Simulation summary

Calculations on the reaction BuSH → SBu* + H* (by S-H scission, opening one of the surface's Si-N bonds; BuSH = butanethiol) on a-Si₃N₄ surface at coverages of 4.3 nm⁻² for F and 4.3 nm⁻² for NH (supercell area 1.16 nm², p_gas = 10 Pa) with transition-state theory on HSE06-D3(BJ)//r²SCAN+rVV10 (remark: r2SCAN+rVV10 missed its lab check on sticking probabilities; its edge-sharing tetrahedra may be unusually reactive; one patch of a glass that a learned potential made; the slab has a lower form) yield a Arrhenius activation energy of the reaction from the adsorbed state (250 °C) of 0.94 eV, a log10 of the rate constant of the reaction from the adsorbed state in s⁻¹ (250 °C) of 2.7, a log10 of the reverse rate constant in s⁻¹ (250 °C) of 4.9 and a log10 of the forward rate per site in s⁻¹, ignoring the reverse reaction (250 °C) of -3.1.
Calculations on the reaction HfCp(OMe)3 → C8H13HfO3* + H* (by C-H scission; HfCp(OMe)3 = (cyclopentadienyl)trimethoxohafnium) at a full inhibitor layer of acetylacetone (enol) (bound by Hacac → C5H7O2* + ½ H2; 2.5 per nm²) on Ru(0001) (clean surface) (supercell area 1.57 nm², p_gas = 10 Pa) with transition-state theory on optB88-vdW//r²SCAN+rVV10 (remark: not checked against measurements; the inhibitors move aside, over an unknown barrier; with estimated vibrations) yield a Arrhenius activation energy of the reaction from the adsorbed state (250 °C) of 1.10 eV, a log10 of the rate constant of the reaction from the adsorbed state in s⁻¹ (250 °C) of -2.3, a log10 of the reverse rate constant in s⁻¹ (250 °C) of 9.9 and a log10 of the reaction probability per collision (250 °C) of -11.7.
With transition-state theory on rev-vdW-DF2//r²SCAN+rVV10, we obtain for the reaction Mo(cht)(CO)3 → Mo(cht)(CO)3* (between the inhibitors; Mo(cht)(CO)3 = tricarbonyl(cycloheptatriene)molybdenum) at a full inhibitor layer of 3-hexyne (bound by hexyne → C6H9* + ½ H2; 3.4 per nm²), less one molecule per cell, on bare W(110) (1.48 nm² cell, gas at 10 Pa) (remark: not checked against measurements; from a constrained structure, not a true saddle; the top may be a constrained point on the way into the layer; with estimated vibrations) a Arrhenius activation energy of the reaction from the adsorbed state (250 °C) of 0.61 eV, a log10 of the rate constant of the reaction from the adsorbed state in s⁻¹ (250 °C) of 7.6, a log10 of the reverse rate constant in s⁻¹ (250 °C) of -15.2 and a log10 of the reaction probability per collision (250 °C) of -6.9.
With transition-state theory on r²SCAN+rVV10, we obtain for the reaction O-H* + SiMe3Cl → O-SiMe3* + HCl (SiMe3Cl = chlorotrimethylsilane) on amorphous SiO₂ with 4.1×10¹⁴ OH/cm² (supercell area 1.45 nm², p_gas = 10 Pa) (remark: this method missed its lab check on sticking probabilities; one patch of a glass that a learned potential made; the slab has a lower form) a Arrhenius activation energy of the reaction from the adsorbed state (250 °C) of 1.34 eV, a log10 of the prefactor of the reaction from the adsorbed state in s⁻¹ (250 °C) of 11.3, a log10 of the rate constant of the reaction from the adsorbed state in s⁻¹ (250 °C) of -1.6, a log10 of the reverse rate constant in s⁻¹ (250 °C) of -0.7 and a log10 of the reaction probability per collision (250 °C) of -10.9.
With transition-state theory on rev-vdW-DF2//r²SCAN+rVV10, we obtain for the reaction [C6H6N]* + Zr(NMe2)4 → NMe2* + [C6H6N]Zr(NMe2)3* (Zr(NMe2)4 = tetrakis(dimethylamido)zirconium) at a full inhibitor layer of aniline (bound by aniline → C6H6N* + ½ H2; 4.5 per nm²), less one molecule per cell, on pristine (100) surface of TiN (supercell area 1.78 nm², p_gas = 10 Pa) (remark: not checked against measurements; an unconfirmed saddle; with estimated vibrations) a Arrhenius activation energy of the reaction from the adsorbed state (250 °C) of 1.61 eV, a log10 of the rate constant of the reaction from the adsorbed state in s⁻¹ (250 °C) of -8.1 and a log10 of the forward rate per site in s⁻¹, ignoring the reverse reaction (250 °C) of -17.7.
Calculations on the reaction Ru(EtCp)2 → C14H17Ru* + H* (by C-H scission; Ru(EtCp)2 = bis(ethylcyclopentadienyl)ruthenium) at a full inhibitor layer of diethyl sulfide (bound by Et2S → C4H9S* + ½ H2; 2.7 per nm²), less one molecule per cell, on bare Cu(111) (1.48 nm² cell, gas at 10 Pa) with transition-state theory on optB88-vdW//r²SCAN+rVV10 (remark: not checked against measurements; the inhibitors move aside, over an unknown barrier; with estimated vibrations) yield a Arrhenius activation energy of the reaction from the adsorbed state (250 °C) of 1.43 eV, a log10 of the rate constant of the reaction from the adsorbed state in s⁻¹ (250 °C) of 0.0, a log10 of the reverse rate constant in s⁻¹ (250 °C) of 4.7 and a log10 of the reaction probability per collision (250 °C) of -7.9.
Calculations on the reaction O-H* + HfCp(NMe2)3 → O-Hf(C5H5)(NMe2)2* + HNMe2 (HfCp(NMe2)3 = (cyclopentadienyl)tris(dimethylamido)hafnium) at a full inhibitor layer of acetic acid (bound by AcOH + OH* → C2H3O2* + H2O; 6.7 per nm²), less one molecule per cell, on amorphous HfO₂ with 6.7×10¹⁴ OH/cm² (supercell area 1.19 nm², p_gas = 10 Pa) with transition-state theory on ωB97M-V//r²SCAN+rVV10 (remark: not checked against measurements; a surface atom is drawn up, over an unknown barrier; from a constrained structure, not a true saddle; one patch of a glass that a learned potential made; the top may be a constrained point on the way into the layer; with estimated vibrations) yield a Arrhenius activation energy of the reaction from the adsorbed state (250 °C) of 2.54 eV, a log10 of the rate constant of the reaction from the adsorbed state in s⁻¹ (250 °C) of -16.3 and a log10 of the reaction probability per collision (250 °C) of -27.9.
Calculations on the reaction PH3 → PH2* + H* (with the H going to the surface's O) on amorphous Al2O3 with 7.2 OH per nm² (1.11 nm² cell, gas at 10 Pa) with transition-state theory on HSE06-D3(BJ)//r²SCAN+rVV10 (remark: r2SCAN+rVV10 missed its lab check on sticking probabilities; includes a surface proton's move; one patch of a glass that a learned potential made; other bonds change too; the slab has a lower form) yield a Arrhenius activation energy of the reaction from the adsorbed state (250 °C) of 1.28 eV, a log10 of the rate constant of the reaction from the adsorbed state in s⁻¹ (250 °C) of -0.1 and a log10 of the forward rate per site in s⁻¹, ignoring the reverse reaction (250 °C) of -5.8.